First-principles data

r²SCAN+rVV10 predicts that the reaction Ti-O + NH3 → Ti-NH2 + H-O of one molecule with one Ti-O bond in TiSi2O6 in non-crystalline form (at one typical 1.79 Å bond of the attacked TiO5 unit, leaving O shared by 2 Ti with a bond angle of 120°, product-state values) (remark: a learned potential made the glass; other bonds change too; the attacked bond doesn't fully break) has a Bader charge of the attacked Ti of 2.28 e, a Bader charge of the leaving O of -1.21 e, a Bader charge of the molecule's N of -1.30 e and a Bader charge of the transferred H of 0.63 e.